* clean (001) face of HfO<sub>2</sub> in the monoclinic phase, surface O atom (bonded to 2 Hf, and to Al of the adsorbate; level with the adsorbate-free surface's top heavy atom) beside intact adsorbed AlMe3, coverage 0.95 × 10¹⁴ cm⁻²: r2SCAN+rVV10 (remark: the surface is metastable, as it has a lower form; at best metastable, as a reacted form is lower) shortest O–Hf bond 2.05 Å, maximum O–Hf bond length 2.18 Å, O(surface)-Al(adsorbate) bond distance 1.80 Å